α-cristobalite SiO2(101) with a single-silanol density of 4.9 nm⁻², band of the C-C stretch of CH3 bonded to C (mixed with the antisymmetric N-C stretch of CH2 bonded to C and N; the highest in wavenumber of 3 such; one mode per cell) at the reacting site after the step O-H* + SiMe3(NEt2) → O-SiMe2(NEt2)* + CH4, 1.6 nm² per periodic cell / DFT-PBEsol (remark: the product may have lower forms) / mean length of the stretching bonds 1.519 Å